When TiAl₂BaO₆ (R32, rhombohedral) is calculated with PBEsol, the E_f is -2.78 eV per atom.

When MnCdSeTe (Cm, monoclinic) (uniaxial strain ∥ [100]: +0.75%) is calculated with SevenNet-l3i5 (machine-learned potential), the average volume per atom is 30.8 Å3/atom.

When AlBNSb (P3m1, trigonal) is calculated with LDA, the DOS near EF (about ±0.2 eV) is 0.177 states/eV per atom.

We ran GFN1-xTB (tight binding) on AlB₃P₄ (Imm2, orthorhombic) (remark: doubtful: it relaxed to a cell whose proportions differ from the given one's by over 8%) and found that its average volume per atom is 19.2 Å3/atom.

When W₄Ti (R3̄m, rhombohedral) is calculated with PBE (remark: without LO-TO splitting), the ω_max(Γ) is 286 1/cm.

When ordered ZrTa₀.₅Nb₀.₅Si₂ (P2/m, monoclinic) ((100) in-plane biaxial strain of -1%) is calculated with PET-OMAD-S (machine-learned potential), the average volume per atom is 17.6 Å3/atom.

When BiNaCs₂I₆ (Fm3̄m, cubic) ((111) in-plane biaxial strain of +1.5%) is calculated with HSE06@PBE, the theoretical lowest direct band-gap energy E_dir is 3.153 eV.

When Cu₉Ni (P6̄m2, hexagonal) is calculated with EAM (force field), the average volume per atom is 11.9 Å3/atom.

When Pd₃TaTi₂Ge₃ (Amm2, orthorhombic) ((100) in-plane biaxial strain of +3%) is calculated with LAK, the average volume per atom is 16.6 Å3/atom.

We ran PBEsol on KCaSnNbO6 (F-43m) and found that its E_f is -2.39 eV per atom.

When AlNiLi₂O₄ (C2/m, monoclinic) ((001) in-plane biaxial strain of +3%) is calculated with PBEsol, the DOS near EF (about ±0.2 eV) is 0.183 states/eV per atom, the spin polarisation near the Fermi level is 99.85 %, the highest spin magnetic moment among all atomic sites is 0.729 μB, the elastic strain energy is 10.71 meV atom⁻¹ and the mean in-plane stress (negative in compression) is 7.094 GPa.

We ran PET-OMAD-S+D3(BJ) (machine-learned potential) on Al₃SbAs₂ (P3m1, trigonal) and found that its E_f is -0.22 eV per atom.